r2SCAN molecular dynamics predicts that the recoil ejection of SiF from the surface of H-terminated Si(110) (initially one H per surface Si) with 9.6 H atoms per nm² replaced by F (1.25 nm² cell, 0 K, one simulation of a 8.71 eV kick along the outward normal to the whole SiF unit, which is anchored by 3 Si-Si bonds and whose Si sits 1.34 Å below the top atom) has a pull-back force on SiF at 109.71 fs of 0.34 eV/Å and a pull-back force on SiF at 142.41 fs of 0.18 eV/Å.